HfZrSe4, isolated sheet, uniaxially strained by +3% along a shortest lattice vector, transverse dimensions unchanged
functional: PBE
ionization potential (IP): 5.64 eV

orthorhombic monostrontium ruthenate, shear strain of +4.5% between the [010] and [001] directions
functional: PBE
DOS within ~0.4 eV of E_F: 0.468 states/eV per atom
spin polarisation of the electronic states near the Fermi level: -32.53 %
highest spin magnetic moment among all atomic sites: 1.363 Bohr magnetons
expt.: unstrained SrRuO3 (perovskite, Pnma): ordered moment 1.4 μB (for Ru, neutron diffraction)

NaLiTiMoO6 (R3, #146)
functional: mBJ
calculated lowest direct bandgap: 3.046 eV

CdTeMoO6, isolated sheet, in-plane uniaxial ε = +1.5%, ⊥ shortest lattice translation
functional: r2SCAN
ionization potential (IP): 8.34 eV

ThMn2 (P6_3/mmc, #194), ferromagnetic (11-20) planes stacked antiferromagnetically
functional: PBEsol
DOS within ~0.4 eV of E_F: 1.505 states/eV per atom
spin polarisation of the electronic states near the Fermi level: 2.65 %
highest spin magnetic moment among all atomic sites: 1.859 Bohr magnetons
energy relative to the FM-initialized state: 25.49 meV per Mn atom

Cd3ZnTe2Se2 (Amm2, #38)
functional: r2SCAN
volume: 30.3 Å³/atom

PdNiTe4 (P2/m), +3% biaxial strain in the (001) plane
functional: PBE+D3(BJ)
distance from palladium to the furthest atom in its first coordination sphere: 2.712 Å
ε_⊥ (normal to the (001) plane): -2.362 %

TaWO4 (Cmmm)
functional: r2SCAN
remark: doubtful: it includes the strain energy of another functional's geometry
formation energy per atom: -2.37 eV per atom